Hf2ZrN4 in Cmcm
functional: DFT (r2SCAN)
atomic volume: 12.0 Å³/atom

tetragonal inverse spinel magnesium orthostannate
functional: the study of doping limits (r2SCAN, against HSE06's band edges)
p-type Fermi-level pinning energy above the valence-band maximum: 1.84 eV
n-type doping limit below the CBM: 0.12 eV

V4O5F7 in P1, No. 1
functional: hybrid DFT (HSE06)
computed minimum vertical gap between the valence and conduction bands: 2.21 eV

Cu2MgInSe4 in I-4, No. 82
functional: DFT (r2SCAN)
net spin moment: 0.00 μB per atom

Sr2CoRu3Si4 in P-4m2
functional: DFT (r2SCAN)
density: 6.03 g cm⁻³
E_compound − E_competing phases: 34 meV atom⁻¹
cohesive energy (E_coh): 5.24 eV/atom
DOS at the Fermi level: 0.56 per eV per atom

HfTi2N2 in Immm, No. 71
functional: DFT (r2SCAN)
atomic volume: 12.3 Å³/atom

In2Te2S in R3m, No. 160
functional: r2SCAN+rVV10
net spin moment: 0.00 μB per atom

ScVB4 in P6/mmm
functional: DFT (r2SCAN)
elastic shear modulus: 247 GPa
tensile modulus: 551 GPa

CaTiSe2 in R-3m
functional: DFT (r2SCAN)
computed minimum vertical gap between the valence and conduction bands: 0.59 eV

Hf2NiP in P2_1/m, No. 11, (1 0 0) surface plane, no spin
functional: DFT (r2SCAN)
E_vac − EF: 4.26 eV

Ca3Ga2Ge3O12 garnet, (1 1 0) surface plane
functional: DFT (r2SCAN)
ionization potential (IP): 6.40 eV

Ga2AlAsSe3 in P1, No. 1
functional: a fit to the RPA's screening (on r2SCAN's bands)
screening parameter: 1.19 Å⁻¹